First-principles data

When K3ScP2O8 in P-3 is calculated with r²SCAN, the energy above hull is 0.0 meV/atom, the cohesive energy is 5.36 eV/atom and the density is 2.99 g/cm³.

When AsS2 in C2/m is calculated with r²SCAN+rVV10 shifted to the HSE06 gap, the calculated onset above band gap is 0.33 eV, the onset of direct absorption at 10 per μm is 2.30 eV and the efficiency of an ideal solar cell 0.5 μm thick by direct absorption is 18.3 %.

We ran r²SCAN on Np-237 Moessbauer spectrometry of Al2Pd5Np in I4/mmm and found that its isomer shift against NpAl2 (Np) is -5 mm/s.

We ran r²SCAN on PdTe in Fm-3m and found that its absorption of a small sphere in water (400 to 700 nm) is 35 μm²/μm³ and its absorption of a small sphere in water (700 to 1350 nm) is 0.91 μm²/μm³.